First-principles data

Compound, System, Functional, Remark, Result
"hydroxylated wurtzite ZnO(0001), with 5.6 bridging OH per nm²", "C atom (in C3H9O3Sn; bonded to 3 H and O; one of 3 alike) of the adsorbed product of the step O-H* + Sn(OMe)4 → O-Sn(OMe)3* + MeOH, coverage 0.92 per nm²", r²SCAN on r²SCAN+rVV10 geometries, the slab has an unscreened polarization field; the product may have lower forms, initial-state Bader charge of C (no core hole) 0.61 e; Bader charge of C with the core hole (hole charge included) -0.55 e; change in adsorbate Bader electron population from the ground state to the core-hole state (overestimates electron transfer) 0.15; initial-state ΔBE(C 1s) range across like atoms (max − min) 0.44 eV
"clean, distorted cubic TaN(100) surface", "C atom (bonded to H, 2 C and Pt) of intact adsorbed Pt(MeCp)Me3, 0.65 nm⁻² coverage", r²SCAN on r²SCAN+rVV10 geometries, "the thin slab distorts; the surface is metastable, as it has a lower form; partly dissociated, with a bond stretched by over 18%", initial-state Bader charge of C (no core hole) -0.20 e; Bader charge of C with the core hole (hole charge included) -1.24 e; change in adsorbate Bader electron population from the ground state to the core-hole state (overestimates electron transfer) 0.66
bare TiN(100), "C atom (in C2H6N; bonded to 3 H and N; C-N 1.45 Å) of the adsorbed product of the step Hf(NMe2)3* → Hf(NMe2)2* + NMe2* (earlier: Hf(NMe2)4 dissociates at its bond to NMe2), coverage 0.86 per nm²", r²SCAN on r²SCAN+rVV10 geometries, the program warned about the relaxation's electronic state; the product may have lower forms; the hole is probably overscreened in this small cell, Bader charge of C with the core hole (hole charge included) -0.76 e; change in adsorbate Bader electron population from the ground state to the core-hole state (overestimates electron transfer) 0.68
clean (111) surface of copper, "C atom (in a molecule with no bond to the surface; bonded to H, N and C; one of 2 alike) of intact adsorbed pyrrole, 1.14 nm⁻² coverage", r²SCAN on r²SCAN+rVV10 geometries, -, initial-state Bader charge of C (no core hole) 0.29 e; initial-state ΔBE(C 1s) range across like atoms (max − min) 0.05 eV
AlN(0001) with 3/4 ML of F (1 ML = one per top-layer Al atom), "C atom (bonded to H and 2 C; one of 3 alike) of intact adsorbed pyridine, 1.00 nm⁻² coverage", r²SCAN on r²SCAN+rVV10 geometries, the slab has an unscreened polarization field; a bond of the surface opens, initial-state Bader charge of C (no core hole) 0.16 e; Bader charge of C with the core hole (hole charge included) -1.23 e; change in adsorbate Bader electron population from the ground state to the core-hole state (overestimates electron transfer) 0.12; initial-state ΔBE(C 1s) range across like atoms (max − min) 0.42 eV
bare 4H-SiC(11-20), "surface C atom (bonded to 3 Si, and to Si of the adsorbate; level with the adsorbate-free surface's top heavy atom) beside reacted SiH4 (split into SiH3 (on C) and H (on Si)), 0.93 nm⁻² coverage", r²SCAN on r²SCAN+rVV10 geometries, other products may be lower, initial-state Bader charge of C (no core hole) -2.74 e; Bader charge of C with the core hole (hole charge included) -2.38 e
"hydroxylated α-cristobalite SiO₂(101) (single silanols, 4.9 OH/nm²)", "C atom (bonded to 3 H and C; one of 6 alike) of intact adsorbed Al(iPr)3, 0.61 nm⁻² coverage", r²SCAN on r²SCAN+rVV10 geometries, -, initial-state Bader charge of C (no core hole) 0.01 e; Bader charge of C with the core hole (hole charge included) -1.09 e; change in adsorbate Bader electron population from the ground state to the core-hole state (overestimates electron transfer) 0.05; initial-state ΔBE(C 1s) range across like atoms (max − min) 0.64 eV
"(SH + H)/Ge(100)-(2×1) (one pair per dimer, all SH on one side of the row)", "C atom (in C2H5Zn; bonded to 2 H, C and Zn) of the adsorbed product of the step S-H* + ZnEt2 → S-ZnEt* + C2H6, 0.78 nm⁻² coverage", r²SCAN on r²SCAN+rVV10 geometries, the product may have lower forms, initial-state Bader charge of C (no core hole) -0.25 e; Bader charge of C with the core hole (hole charge included) -1.12 e; change in adsorbate Bader electron population from the ground state to the core-hole state (overestimates electron transfer) 0.25
amorphous HfO₂ with a surface fluorine density of 6.7 nm⁻², "C atom (bonded to O and Mo; one of 6 alike) of intact adsorbed Mo(CO)6, 0.84 nm⁻² coverage", r²SCAN on r²SCAN+rVV10 geometries, "one small patch, and a learned potential made the glass; the surface is metastable, as it has a lower form", initial-state Bader charge of C (no core hole) 0.92 e; Bader charge of C with the core hole (hole charge included) 0.40 e; change in adsorbate Bader electron population from the ground state to the core-hole state (overestimates electron transfer) 0.06; initial-state ΔBE(C 1s) range across like atoms (max − min) 0.49 eV
"hydroxylated monoclinic ZrO2(001), with 7.5 bridging OH per nm²", "C atom (in C7H11HfN; bonded to 3 H and N; one of 2 alike) of the adsorbed product of the step O-H* + O-Hf(C5H5)(NMe2)2* → (O)2Hf(C5H5)(NMe2)* + HNMe2 (earlier: HfCp(NMe2)3 binds at O-H and loses NMe2 as HNMe2), coverage 0.93 per nm²", r²SCAN on r²SCAN+rVV10 geometries, the product may have lower forms, initial-state Bader charge of C (no core hole) 0.32 e; Bader charge of C with the core hole (hole charge included) -0.80 e; change in adsorbate Bader electron population from the ground state to the core-hole state (overestimates electron transfer) 0.17; initial-state ΔBE(C 1s) range across like atoms (max − min) 0.20 eV